Calculated properties

1. MgAg2Cu (space group Fm-3m), (110) surface, 11.1 Å film: HSE12s density of states within about 0.2 eV of the Fermi energy 0.284 states/eV per atom
2. Zr₄PdAu (space group P4/mmm, tetragonal), (110)-oriented surface, 9.3 Å slab: r2SCAN density of states within about 0.2 eV of the Fermi energy 1.105 states/eV per atom
3. CaScSe₂ (space group R-3m, rhombohedral), (10-10)-oriented surface, 6.8 Å slab: HSE06 density of states within about 0.2 eV of the Fermi energy 0.431 states/eV per atom
4. CrMn₂Co (space group P4/mmm, tetragonal): PBEsol+SOC (remark: doubtful) density of states within about 0.2 eV of the Fermi energy 0.463 states/eV per atom, largest local spin magnetic moment μ_spin 2.339 μ_B, maximum absolute site-resolved orbital moment m_orb 0.062 μ_B
5. Pt₃Ge₂Si₂ (space group C2/m, monoclinic): HSE06 density of states within about 0.2 eV of the Fermi energy 0.225 states/eV per atom
6. YbFe₄Ge₂ (space group P4₂/mnm, tetragonal), (100)-oriented surface, 10.6 Å slab: HSE06 density of states within about 0.2 eV of the Fermi energy 0.449 states/eV per atom, spin polarisation near the Fermi level -25.59 %, largest local spin magnetic moment μ_spin 2.943 μ_B
7. RuCuAl3 (space group I4mm), (110) surface, 6.6 Å film: r2SCAN (remark: doubtful) density of states within about 0.2 eV of the Fermi energy 0.363 states/eV per atom
8. Nb₃CrAl₂C₂ (space group P3m1, trigonal), (11-20)-oriented surface, 4.6 Å slab: r2SCAN density of states within about 0.2 eV of the Fermi energy 0.497 states/eV per atom
9. Ta₂CSeTe (space group P3m1, trigonal): rev-vdW-DF2 density of states within about 0.2 eV of the Fermi energy 0.199 states/eV per atom
10. Co₅Ni₂ (space group C2/m, monoclinic), (001)-oriented surface, 5.4 Å slab: r²SCAN+rVV10 density of states within about 0.2 eV of the Fermi energy 0.792 states/eV per atom, spin polarisation near the Fermi level -63.79 %, largest local spin magnetic moment μ_spin 2.169 μ_B
11. Ti3VC2N2 (space group Cm), (010) surface, 5.9 Å film: PBEsol density of states within about 0.2 eV of the Fermi energy 0.503 states/eV per atom
12. MnFe₃Ni (space group I4mm, tetragonal), (100)-oriented surface, 9.7 Å slab: r2SCAN density of states within about 0.2 eV of the Fermi energy 0.707 states/eV per atom, spin polarisation near the Fermi level -56.02 %, largest local spin magnetic moment μ_spin 4.056 μ_B
13. Y₃CBi (space group P4/mbm, tetragonal), (100)-oriented surface, 10.3 Å slab: LDA density of states within about 0.2 eV of the Fermi energy 0.886 states/eV per atom
14. Zr₄InC₂S (space group P-6m2, hexagonal): HISS density of states within about 0.2 eV of the Fermi energy 0.173 states/eV per atom
15. FeRhNi₂ (space group I4/mmm, tetragonal), (100)-oriented surface, 8.9 Å slab: LDA density of states within about 0.2 eV of the Fermi energy 1.298 states/eV per atom, spin polarisation near the Fermi level -21.45 %, largest local spin magnetic moment μ_spin 3.000 μ_B
16. Ru2Co3, (001) film, about 13 Å thick ({110} on the underlying cubic axes), with Ir for the outermost Ru: LDA density of states within about 0.2 eV of the Fermi energy 1.629 states/eV per atom, spin polarisation near the Fermi level -13.55 %, largest local spin magnetic moment μ_spin 1.221 μ_B